First-principles data

Re2RuIr in P-6m2; r²SCAN; compression modulus 384 GPa
VO in R-3; r²SCAN; compression modulus 181 GPa
ScSe2 in Pnma; r²SCAN; compression modulus 48 GPa
Cd2AsI in I-42d; r²SCAN; compression modulus 32 GPa